Computed values

crystal & theory & reaction entropy at 298 K and 1 bar [J/(mol K)] & zero-point contribution to the reaction enthalpy [kJ/mol] \\
\hline
gas-phase protolysis Rh(C2H4)2Cp + HCl → Rh(C2H4)2Cl + CpH & ωB97X-D3(BJ) & 33.7 & 6.6 \\